Simulation summary

Task: estimate the LAK on r²SCAN geometries result for an In atom (bonded to 5 O; to 6 O without the defect; 3.04 Å from the defect) at interstitial H (charge +1; as a hydroxyl; nearest metals In at 2.5 Å, In at 2.6 Å, In at 2.7 Å, In at 2.8 Å and In at 3.0 Å) in am-In$_2$O$_3$ (remark: such values missed their lab check, which had only other elements; a learned potential made the glass).
Answer: quadrupole coupling constant C_Q of ¹¹⁵In -125 MHz

Q: What does HSE06 on r²SCAN geometries give for an In atom (with a share of the trapped electrons; neighbours O at 2.04, 2.13, 2.16 and 2.38 Å; nearest metal In at 2.83 Å; 2.45 Å from the defect) at interstitial H (charge -1; as a hydroxyl; nearest metals In at 2.4 Å, Zn at 2.5 Å, In at 2.7 Å, In at 2.9 Å and In at 2.9 Å) in amorphous In-Zn-O with In:Zn = 5:1 (remark: such values missed their lab check, which had only other elements; a learned potential made the glass; it may ionize in a larger cell; metals trap two of the electrons, and in HSE06 such forms are almost never as stable as charge +1; the sign means little, as η is near 1)?
A: The quadrupole coupling constant C_Q of ¹¹⁵In is 198 MHz and the EFG tensor asymmetry is 0.89.

Task: estimate the LAK on r²SCAN geometries result for an In atom (bonded to 4 O at 2.05 to 2.23 Å) in amorphous In-Zn-O with In:Zn = 1:2 (melt-quench model no. 5, without defects) (remark: such values missed their lab check, which had only other elements; a learned potential made the glass).
Answer: quadrupole coupling constant C_Q of ¹¹⁵In 252 MHz

Task: estimate the HSE06 on r²SCAN geometries result for an In atom (bonded to 6 O; 3.97 Å from the defect) at an O vacancy with one H 3.7 Å away (charge -1; as H on metal; the missing O was bonded to 1 In and 2 Ga; the metals nearest to the vacant site are In at 1.5 Å, In at 2.0 Å, In at 2.4 Å, In at 3.3 Å and Ga at 3.3 Å) in amorphous In-Ga-O with In:Ga = 1:1 (remark: such values missed their lab check, which had only other elements; a learned potential made the glass; it may ionize in a larger cell; metals trap two of the electrons, and in HSE06 such forms are almost never as stable as charge +1).
Answer: quadrupole coupling constant C_Q of ¹¹⁵In 223 MHz

Task: estimate the LAK on r²SCAN geometries result for an In atom (bonded to 6 O; 3.84 Å from the defect) at an O vacancy holding one H (charge +1; as H on metal; the missing O was bonded to 1 Ga and 3 Zn; nearest metals Ga at 1.8 Å, Zn at 2.1 Å, Zn at 2.4 Å, Zn at 2.5 Å and In at 3.2 Å) in amorphous 3:2:1 indium-gallium-zinc oxide (remark: such values missed their lab check, which had only other elements; a learned potential made the glass).
Answer: quadrupole coupling constant C_Q of ¹¹⁵In 258 MHz

Task: estimate the r²SCAN result for an In atom (with a share of the trapped electrons; neighbours O at 2.17 and 2.18 Å; nearest metal In at 3.08 Å; 2.49 Å from the defect) at an O vacancy holding one H (charge -1; as H on metal; the missing O was bonded to 2 In and 1 Ga; nearest metals Ga at 1.6 Å, In at 2.4 Å, In at 2.5 Å, Ga at 3.2 Å and Ga at 3.4 Å) in amorphous In-Ga-O with In:Ga = 1:2 (remark: such values missed their lab check, which had only other elements; a learned potential made the glass; metals trap two of the electrons, and in HSE06 such forms are almost never as stable as charge +1; includes a lasting rearrangement of the glass; the sign means little, as η is near 1).
Answer: quadrupole coupling constant C_Q of ¹¹⁵In 396 MHz and EFG tensor asymmetry 0.83

Q: What does r²SCAN give for an In atom (with a share of the trapped electrons; neighbours O at 2.09, 2.14, 2.15 and 2.23 Å; nearest metal Zn at 2.81 Å; 1.99 Å from the defect) at an O vacancy with one H 2.1 Å away (charge -1; as H on metal; the missing O was bonded to 2 In and 2 Zn; the metals nearest to the vacant site are Zn at 1.7 Å, In at 2.0 Å, Zn at 2.3 Å, In at 2.6 Å and Zn at 2.6 Å) in amorphous In-Zn-O with In:Zn = 1:3 (remark: such values missed their lab check, which had only other elements; a learned potential made the glass; it may ionize in a larger cell; metals trap two of the electrons, and in HSE06 such forms are almost never as stable as charge +1)?
A: The quadrupole coupling constant C_Q of ¹¹⁵In is 175 MHz and the EFG tensor asymmetry is 0.40.

Task: estimate the r²SCAN result for an In atom (bonded to 5 O; 3.65 Å from the defect) at an O vacancy holding one H (charge -1; as H on metal; the missing O was bonded to 3 In; nearest metals In at 1.8 Å, In at 2.2 Å, In at 2.2 Å, In at 2.9 Å and In at 3.6 Å) in amorphous 10:1:1 indium-gallium-zinc oxide (remark: such values missed their lab check, which had only other elements; a learned potential made the glass; it may ionize in a larger cell; metals trap two of the electrons, and in HSE06 such forms are almost never as stable as charge +1).
Answer: quadrupole coupling constant C_Q of ¹¹⁵In -223 MHz and EFG tensor asymmetry 0.11

Q: What does LAK on r²SCAN geometries give for an In atom (bonded to 5 O at 2.06 to 2.26 Å) in amorphous In-Zn-O with In:Zn = 1:1 (melt-quench model no. 6, without defects) (remark: such values missed their lab check, which had only other elements; a learned potential made the glass)?
A: The quadrupole coupling constant C_Q of ¹¹⁵In is 328 MHz.

Q: What does HSE06 on r²SCAN geometries give for an In atom (bonded to 5 O; 3.04 Å from the defect) at an O vacancy (charge +2; the missing O was bonded to 2 In and 1 Zn; nearest metals Zn at 2.4 Å, Zn at 2.6 Å, In at 2.7 Å, In at 3.0 Å and In at 3.1 Å) in amorphous 2:1:3 indium-gallium-zinc oxide (remark: such values missed their lab check, which had only other elements; a learned potential made the glass)?
A: The quadrupole coupling constant C_Q of ¹¹⁵In is -192 MHz.

Task: estimate the r²SCAN result for an In atom (bonded to 5 O; 3.93 Å from the defect) at an O vacancy (charge 0; the missing O was bonded to 3 Ga; nearest metals Ga at 1.5 Å, Ga at 1.7 Å, Ga at 2.5 Å, Ga at 3.3 Å and Ga at 3.5 Å) in amorphous 1:4:1 indium-gallium-zinc oxide (remark: such values missed their lab check, which had only other elements; a learned potential made the glass).
Answer: quadrupole coupling constant C_Q of ¹¹⁵In 116 MHz and EFG tensor asymmetry 0.81

Task: estimate the LAK on r²SCAN geometries result for an In atom (bonded to 5 O; 3.91 Å from the defect) at an O vacancy with one H 4.4 Å away (charge +1; as H on metal; the missing O was bonded to 1 In and 2 Ga; the metals nearest to the vacant site are Ga at 2.1 Å, Ga at 2.5 Å, In at 2.7 Å, In at 3.1 Å and Ga at 3.2 Å) in amorphous In-Ga-O with In:Ga = 2:1 (remark: such values missed their lab check, which had only other elements; a learned potential made the glass).
Answer: quadrupole coupling constant C_Q of ¹¹⁵In 210 MHz

Q: What does r²SCAN give for an In atom (bonded to 6 O; 2.56 Å from the defect) at interstitial H (charge +1; as a hydroxyl; nearest metals Zn at 2.2 Å, In at 2.4 Å, In at 2.6 Å, Ga at 2.6 Å and In at 2.9 Å) in amorphous 3:1:1 indium-gallium-zinc oxide (remark: such values missed their lab check, which had only other elements; a learned potential made the glass; the sign means little, as η is near 1)?
A: The quadrupole coupling constant C_Q of ¹¹⁵In is 199 MHz and the EFG tensor asymmetry is 0.99.

Task: estimate the r²SCAN result for an In atom (bonded to 6 O; 2.64 Å from the defect) at interstitial H (charge -1; as a hydroxyl; nearest metals In at 2.6 Å, In at 2.6 Å, In at 2.6 Å, Ga at 2.7 Å and Zn at 2.9 Å) in amorphous 5:1:6 indium-gallium-zinc oxide (remark: such values missed their lab check, which had only other elements; a learned potential made the glass; it may ionize in a larger cell; metals trap two of the electrons, and in HSE06 such forms are almost never as stable as charge +1; includes a lasting rearrangement of the glass).
Answer: quadrupole coupling constant C_Q of ¹¹⁵In -323 MHz and EFG tensor asymmetry 0.65

Q: What does HSE06 on r²SCAN geometries give for an In atom (bonded to 5 O; 3.57 Å from the defect) at interstitial H (charge -1; as a hydroxyl; nearest metals Zn at 2.4 Å, Zn at 2.5 Å, In at 2.7 Å, In at 2.8 Å and In at 3.0 Å) in amorphous In-Zn oxide (In:Zn = 2:1) (remark: such values missed their lab check, which had only other elements; a learned potential made the glass; metals trap two of the electrons, and in HSE06 such forms are almost never as stable as charge +1; includes a lasting rearrangement of the glass)?
A: The quadrupole coupling constant C_Q of ¹¹⁵In is 332 MHz.

Q: What does HSE06 on r²SCAN geometries give for an In atom (bonded to 6 O; 1.88 Å from the defect) at an O vacancy (charge +2; the missing O was bonded to 3 In and 1 Ga; nearest metals In at 1.9 Å, In at 2.2 Å, Ga at 2.4 Å, In at 2.6 Å and In at 3.3 Å) in amorphous In-Ga-O with In:Ga = 3:1 (remark: such values missed their lab check, which had only other elements; a learned potential made the glass)?
A: The quadrupole coupling constant C_Q of ¹¹⁵In is 366 MHz.